α-Al$_{2}$O$_{3}$ (R$\bar{3}$c), carbon dopant on an aluminum site, charge 0, spin 1/2, about C3 symmetry, nucleus: Al with 6 O at 1.76 to 2.19 Å, 2.95 Å from the atom with the most spin, mean of 3 alike / HSE06 (remark: the isotropic part lacks core polarization) / principal ²⁷Al hyperfine value (smallest in size): 7.01 MHz / principal ²⁷Al hyperfine value (middle in size): 7.38 MHz / principal ²⁷Al hyperfine value (largest in size): 10.8 MHz
AlN (aluminum nitride), boron dopant on an aluminum site, charge +1, spin 1/2, about Cs symmetry, nucleus: Al with 4 N at 1.87 to 1.90 Å, 1.9 Å from the atom with the most spin / HSE06 (remark: the isotropic part lacks core polarization) / principal ²⁷Al hyperfine value (smallest in size): -22.0 MHz / principal ²⁷Al hyperfine value (middle in size): -25.8 MHz / principal ²⁷Al hyperfine value (largest in size): -26.5 MHz